When an O atom (bonded to 3 In and 1 Ga; 2.59 Å from the defect) (the higher in shift of 2 such) at an O vacancy holding two H (charge 0; as two H on metals; the missing O was bonded to 1 In and 2 Ga; nearest metals Ga at 1.9 Å, Ga at 2.0 Å, In at 2.5 Å, In at 3.1 Å and In at 3.3 Å) in amorphous In-Ga oxide (In:Ga = 2:1) is calculated with DFT-r2SCAN (remark: not checked against measurements; a learned potential made the glass; with the core hole its sign may differ), the initial-state O 1s core-level shift (CLS) from the mean O binding energy in the defect-free film is 0.36 eV and the O 1s binding energy shift without final-state effects, relative to the same atom in the absence of the defect is -0.17 eV. When an O atom (bonded to 3 In and 1 Zn; 3.75 Å from the defect) at an O vacancy with one H 6.0 Å away (charge -1; as H on metal; the missing O was bonded to 1 In and 2 Ga; the metals nearest to the vacant site are In at 2.0 Å, Zn at 2.3 Å, Ga at 2.5 Å, Ga at 3.0 Å and In at 3.1 Å) in amorphous mixed oxide of indium, gallium and zinc in the atomic proportions 2:3:1 is calculated with DFT-r2SCAN (remark: not checked against measurements; a learned potential made the glass; it may ionize in a larger cell; metals trap two of the electrons, and in HSE06 such forms are almost never as stable as charge +1; without the cell's charged background, about 0.2 eV higher per unit of positive charge; with the core hole its sign may differ), the initial-state O 1s core-level shift (CLS) from the mean O binding energy in the defect-free film is -0.02 eV and the O 1s binding energy shift without final-state effects, relative to the same atom in the absence of the defect is 0.33 eV. When an O atom (neighbours Ga at 1.79 Å (which has 4 O), In at 2.06 Å (4 O), Zn at 2.08 Å (5 O); 3.28 Å from the defect) at an O vacancy holding one H (charge -1; as H on metal; the missing O was bonded to 3 In and 1 Ga; nearest metals Ga at 1.6 Å, In at 1.8 Å, In at 2.3 Å, In at 2.7 Å and In at 3.4 Å) in amorphous In-Ga-Zn oxide (In:Ga:Zn = 3:1:1) is calculated with DFT-r2SCAN (remark: not checked against measurements; a learned potential made the glass; metals trap two of the electrons, and in HSE06 such forms are almost never as stable as charge +1; without the cell's charged background, about 0.2 eV higher per unit of positive charge; with the core hole its sign may differ), the initial-state O 1s core-level shift (CLS) from the mean O binding energy in the defect-free film is -0.20 eV and the O 1s binding energy shift without final-state effects, relative to the same atom in the absence of the defect is -0.42 eV. When an O atom (bonded to 3 Ga; 3.39 Å from the defect) at an O vacancy (charge 0; the missing O was bonded to 3 Ga; nearest metals Ga at 1.6 Å, Ga at 1.6 Å, Ga at 2.7 Å, Ga at 3.1 Å and Ga at 3.6 Å) in amorphous Ga2O3 is calculated with DFT-r2SCAN (remark: not checked against measurements; a learned potential made the glass; with the core hole its sign may differ), the initial-state O 1s core-level shift (CLS) from the mean O binding energy in the defect-free film is 0.63 eV and the O 1s binding energy shift without final-state effects, relative to the same atom in the absence of the defect is -0.41 eV. When an O atom (bonded to 2 In, 1 Ga and 1 Zn; 2.53 Å from the defect) at interstitial H (charge -1; as a hydroxyl; nearest metals Ga at 2.3 Å, In at 2.7 Å, Zn at 2.7 Å, In at 2.9 Å and In at 3.0 Å) in amorphous mixed oxide of indium, gallium and zinc in the atomic proportions 2:1:3 is calculated with DFT-r2SCAN (remark: not checked against measurements; a learned potential made the glass; the structure isn't a minimum in HSE06; it may ionize in a larger cell; metals trap two of the electrons, and in HSE06 such forms are almost never as stable as charge +1; without the cell's charged background, about 0.2 eV higher per unit of positive charge; with the core hole its sign may differ), the initial-state O 1s core-level shift (CLS) from the mean O binding energy in the defect-free film is 0.40 eV and the O 1s binding energy shift without final-state effects, relative to the same atom in the absence of the defect is -0.04 eV. We ran DFT-r2SCAN on an O atom (bonded to 2 Ga; 3.29 Å from the defect) at an O vacancy holding two H (charge 0; as two H on metals; the missing O was bonded to 2 In and 1 Ga; nearest metals Ga at 1.9 Å, Ga at 2.7 Å, In at 2.9 Å, Ga at 3.2 Å and In at 3.3 Å) in a-In-Ga-O (cation ratio In:Ga = 1:2) (remark: not checked against measurements; a learned potential made the glass; with the core hole its sign may differ) and found that its initial-state O 1s core-level shift (CLS) from the mean O binding energy in the defect-free film is -1.10 eV and its O 1s binding energy shift without final-state effects, relative to the same atom in the absence of the defect is -0.13 eV. When an O atom (bonded to 1 Ga and 3 Zn; 3.46 Å from the defect) at an O vacancy with one H 2.2 Å away (charge -1; as H on metal; the missing O was bonded to 1 Ga and 3 Zn; the metals nearest to the vacant site are Zn at 1.5 Å, Zn at 1.9 Å, Zn at 2.1 Å, Ga at 2.3 Å and Ga at 3.4 Å) in a-Ga-Zn-O (cation ratio Ga:Zn = 1:1) is calculated with DFT-r2SCAN (remark: not checked against measurements; a learned potential made the glass; the structure isn't a minimum in HSE06; metals trap two of the electrons; without the cell's charged background, about 0.2 eV higher per unit of positive charge; with the core hole its sign may differ), the initial-state O 1s core-level shift (CLS) from the mean O binding energy in the defect-free film is -0.24 eV and the O 1s binding energy shift without final-state effects, relative to the same atom in the absence of the defect is -0.47 eV. We ran DFT-r2SCAN on an O atom (bonded to 3 In and 1 Zn; 2.73 Å from the defect) at an O vacancy holding one H (charge -1; as H on metal; the missing O was bonded to 3 In; nearest metals In at 1.9 Å, In at 2.0 Å, In at 2.7 Å, Zn at 3.0 Å and Zn at 3.1 Å) in a-In-Zn-O (cation ratio In:Zn = 2:1) (remark: not checked against measurements; a learned potential made the glass; it may ionize in a larger cell; metals trap two of the electrons, and in HSE06 such forms are almost never as stable as charge +1; without the cell's charged background, about 0.2 eV higher per unit of positive charge; with the core hole its sign may differ) and found that its initial-state O 1s core-level shift (CLS) from the mean O binding energy in the defect-free film is -0.23 eV and its O 1s binding energy shift without final-state effects, relative to the same atom in the absence of the defect is 0.05 eV. We ran DFT-r2SCAN on an O atom (bonded to 1 In and 3 Zn; 3.50 Å from the defect) at an O vacancy holding two H (charge +2; as one H on metal and a hydroxyl; the missing O was bonded to 1 In and 3 Zn; nearest metals In at 1.9 Å, Zn at 2.2 Å, Zn at 2.2 Å, Zn at 2.3 Å and In at 3.3 Å) in a-In-Zn-O (cation ratio In:Zn = 1:3) (remark: not checked against measurements; a learned potential made the glass; without the cell's charged background, about 0.2 eV higher per unit of positive charge; with the core hole its sign may differ) and found that its initial-state O 1s core-level shift (CLS) from the mean O binding energy in the defect-free film is -0.02 eV and its O 1s binding energy shift without final-state effects, relative to the same atom in the absence of the defect is -0.11 eV. We ran DFT-r2SCAN on an O atom (neighbours Ga at 1.85 Å (which has 4 O), Zn at 1.91 Å (4 O), In at 2.16 Å (5 O); 1.68 Å from the defect) at an O vacancy (charge +2; the missing O was bonded to 1 In, 1 Ga and 2 Zn; nearest metals Zn at 1.9 Å, Ga at 2.0 Å, Zn at 2.4 Å, In at 2.5 Å and Ga at 3.2 Å) in InGaZnO₄ with an amorphous structure (remark: not checked against measurements; a learned potential made the glass; without the cell's charged background, about 0.2 eV higher per unit of positive charge; with the core hole its sign may differ) and found that its initial-state O 1s core-level shift (CLS) from the mean O binding energy in the defect-free film is 0.23 eV and its O 1s binding energy shift without final-state effects, relative to the same atom in the absence of the defect is 0.74 eV. When an O atom (bonded to 4 Zn; 3.22 Å from the defect) at an O vacancy holding one H (charge -1; as H on metal; the missing O was bonded to 4 Zn; nearest metals Zn at 1.7 Å, Zn at 1.7 Å, Zn at 1.9 Å, Zn at 2.3 Å and Zn at 3.2 Å) in a-In-Zn-O (cation ratio In:Zn = 1:2) is calculated with DFT-r2SCAN (remark: not checked against measurements; a learned potential made the glass; it may ionize in a larger cell; metals trap two of the electrons, and in HSE06 such forms are almost never as stable as charge +1; without the cell's charged background, about 0.2 eV higher per unit of positive charge; with the core hole its sign may differ), the initial-state O 1s core-level shift (CLS) from the mean O binding energy in the defect-free film is -0.23 eV and the O 1s binding energy shift without final-state effects, relative to the same atom in the absence of the defect is -0.19 eV. We ran DFT-r2SCAN on an O atom (bonded to 1 Ga and 3 Zn; 3.42 Å from the defect) at an O vacancy (charge 0; the missing O was bonded to 1 Ga and 2 Zn; nearest metals Ga at 1.5 Å, Zn at 1.5 Å, Zn at 2.1 Å, Ga at 3.2 Å and Zn at 3.4 Å) in a-Ga-Zn-O (cation ratio Ga:Zn = 1:2) (remark: not checked against measurements; a learned potential made the glass; with the core hole its sign may differ) and found that its initial-state O 1s core-level shift (CLS) from the mean O binding energy in the defect-free film is 0.15 eV and its O 1s binding energy shift without final-state effects, relative to the same atom in the absence of the defect is 0.15 eV. When an O atom (bonded to 3 Ga; 3.75 Å from the defect) at an O vacancy (charge +2; the missing O was bonded to 4 Ga; nearest metals Ga at 2.0 Å, Ga at 2.1 Å, Ga at 2.3 Å, Ga at 2.4 Å and Ga at 3.6 Å) in a-Ga-Zn-O (cation ratio Ga:Zn = 5:1) is calculated with DFT-r2SCAN (remark: not checked against measurements; a learned potential made the glass; without the cell's charged background, about 0.2 eV higher per unit of positive charge; with the core hole its sign may differ), the initial-state O 1s core-level shift (CLS) from the mean O binding energy in the defect-free film is -0.69 eV and the O 1s binding energy shift without final-state effects, relative to the same atom in the absence of the defect is -0.43 eV. We ran DFT-r2SCAN on an O atom (neighbours Ga at 1.83 Å (which has 4 O), Ga at 1.86 Å (4 O), In at 2.27 Å (5 O); 3.31 Å from the defect) at an O vacancy (charge 0; the missing O was bonded to 3 Ga; nearest metals Ga at 1.7 Å, Ga at 2.2 Å, Ga at 2.2 Å, Ga at 3.4 Å and Ga at 3.5 Å) in a-In-Ga-O (cation ratio In:Ga = 1:5) (remark: not checked against measurements; a learned potential made the glass; includes a lasting rearrangement of the glass; with the core hole its sign may differ) and found that its initial-state O 1s core-level shift (CLS) from the mean O binding energy in the defect-free film is 0.27 eV and its O 1s binding energy shift without final-state effects, relative to the same atom in the absence of the defect is 0.47 eV. We ran DFT-r2SCAN on an O atom (bonded to 1 Ga and 3 Zn; 2.44 Å from the defect) at an O vacancy (charge +2; the missing O was bonded to 5 Zn; nearest metals Zn at 2.3 Å, Zn at 2.3 Å, Zn at 2.4 Å, Zn at 2.6 Å and Zn at 2.7 Å) in amorphous Ga-Zn oxide (Ga:Zn = 1:5) (remark: not checked against measurements; a learned potential made the glass; includes a lasting rearrangement of the glass; without the cell's charged background, about 0.2 eV higher per unit of positive charge; with the core hole its sign may differ) and found that its initial-state O 1s core-level shift (CLS) from the mean O binding energy in the defect-free film is 0.69 eV and its O 1s binding energy shift without final-state effects, relative to the same atom in the absence of the defect is 0.52 eV.